Formula	Symmetry	System	Theory	Remark	Result
ZrTaRu2	No. 123	-	r2SCAN	-	lattice constant a 3.152 Å; lattice constant c 6.648 Å; density 11.92 g/cm³; mean distance to the nearest neighbour 2.750 Å; shortest distance from Ru to its first shell of neighbours 2.718 Å; longest distance from Ru to its first shell of neighbours 3.538 Å
FeCo2S4	No. 12	-	HSE06	doubtful: the cell isn't fully relaxed	calculated band gap 1.13 eV
TaAg	No. 123	-	SevenNet-l3i5 (machine-learned potential)	-	shear modulus (Hill average) 43.45 GPa; Young's modulus (Hill average) 119.8 GPa; elastic constant C11 256.6 GPa; elastic constant C12 118.2 GPa; elastic constant C13 127.9 GPa; elastic constant C33 224.4 GPa
Pd4Zn3Ag2	No. 71	-	r2SCAN	-	volume 14.9 Å³ per atom
CaHF	P4/nmm	-	HSE06	-	onset of strong absorption (10 per μm) 5.538 eV; reflectance at 589 nm 5.802 %; refractive index at 589 nm 1.635; extinction coefficient at 589 nm 0.000; refractive index at 193 nm 1.986; extinction coefficient at 193 nm 0.411
W4Se5Te3	No. 156	-1% isotropic strain within the (0001) plane	HSE06@PBE	-	calculated band gap 0.78 eV
In4SeS3	Cm	-	PET-MAD-S 1.6+D3(BJ) (machine-learned potential)	-	bulk modulus 31 GPa
GeSn8C	R3m	-	PET-OMAD-S (machine-learned potential)	without LO-TO splitting	highest zone-center phonon frequency 503 cm⁻¹